Computed values

HSE06 ΔSCF on r2SCAN+rVV10 geometries run on clean hexagonal La₂O₃(0001), N atom (bonded to 2 C and Si, and to La of the surface) of intact adsorbed SiMe3(NMe2), adsorbate coverage of 0.83 per nm² (remark: its lab check passed, but had no case like this; a little less sure, as it converged slowly) finished: core-level N 1s binding energy (from the vacuum level of the adsorbate-free surface, calibrated to one measured line) = 403.63 eV